DFT results

triclinic Sc7CrW12O48 in P1 by DFT-HSE06 -> calculated band gap 4.99 eV
tetragonal BaMgSi in P4/nmm by DFT-HSE06 -> calculated band gap 0.00 eV